DFT results

## orthorhombic HfScAs (Pmm2, orthorhombic)
TPSS results
remark: doubtful
ΔE_mix vs. P4/nmm Sc2As and P4/nmm Hf2As: 42.05 meV atom⁻¹